Calculations on Pt3CaB in P-6m2 with r²SCAN yield a K0 of 180 GPa.
With r²SCAN, we obtain for SnAuCa in Imm2 a K0 of 63 GPa.